Calculated properties

Crystal	Symmetry	Functional	Mean distance from Co to its 6 nearest neighbours [Å]
intermetallic Ba2CoNiGa4	P-1, #2	r2SCAN meta-GGA	2.456
intermetallic MgYCo2Cu2	Imm2, #44	r2SCAN meta-GGA	2.483